DFT results

Crystal & Case & Functional & Remark & Lowest principal static permittivity & Middle principal static permittivity & Highest principal static permittivity \\
\hline
Mg-doped rock-salt BaO (1 Mg replacing Ba in 16 formula units) & zero-stress R3m structure, a$_{pc}$ ≤ b$_{pc}$ ≤ c$_{pc}$, single domain, fixed strain, T = 0 K & PBEsol & the same calculation in r2SCAN+rVV10 missed its lab check; the cell is polar, so this may be a frozen ferroelectric's response & 49.9 & 51.5 & 51.5 \\
perovskite-structured LaLuO$_{3}$ & monodomain epitaxial (111) film, misfit strain -2%, P21/c symmetry, a ≤ b ≤ c in pseudocubic notation, at 0 K and constant strain & PBEsol & not checked against measurements & 25.3 & 28.3 & 33.7 \\